Computed values

When the Σ31 (7-32)[11-2] symmetric tilt grain boundary in bcc Ta is calculated with r2SCAN meta-GGA (remark: not checked against measurements), the ideal work of separation referenced to relaxed pristine surfaces is 4.51 J/m² and the work of separation of the perfect crystal along the grain boundary planes is 5.79 J/m².